When BaMoO4 (scheelite, I41/a) is measured, the optical gap is 4.3 eV (powder, solid-state synthesis at 900 C, crystallite size 154 nm, UV-Vis absorption). According to HSEsol, BaMoO4 (space group I41/amd) has a calculated band gap of 5.38 eV.
According to DD-RSH-CAM, rhombohedral TaNa₇O₆ (space group R3, no. 146) has a calculated smallest direct gap of 6.374 eV.
At the HSE06+D3 level, 1T-PtS2 (space group P-3m1) (+3% biaxial strain in the (10-10) plane, other dimensions held) shows a mean distance to the nearest neighbour of 2.373 Å, a shortest distance from S to its first shell of neighbours of 2.373 Å and a longest distance from S to its first shell of neighbours of 2.391 Å.
At the PET-MAD-S 1.6 (machine-learned potential) level, InGe2Te3 (space group P-3m1) shows a bulk modulus of 44 GPa.
According to PBEsol, tetragonal Sn₂Co₂LaB (space group P4/mmm, no. 123) (remark: doubtful: it relaxed to a cell whose proportions differ from the given one's by over 8%) has a net moment of 0.22 μB/atom.
At the HSE06 level, K2InGaH4 (space group Amm2) (remark: doubtful: two programs disagree under PBEsol) shows a mean distance to the nearest neighbour of 2.003 Å and a mean distance from Ga to its 2 nearest neighbours of 1.648 Å.
According to r2SCAN+rVV10, trigonal CrWTiC₃ (space group P3m1, no. 156) (keeping the TiWTaC₃ lattice) has a density of states within about 0.2 eV of the Fermi level of 0.284 states/eV per atom, a spin polarisation near the Fermi level of 21.64 % and a largest spin moment on one atom of 2.367 μB.
According to HSE06, tetragonal NbTaZr (space group I4mm, no. 107) has an elastic Debye temperature of 263.4 K.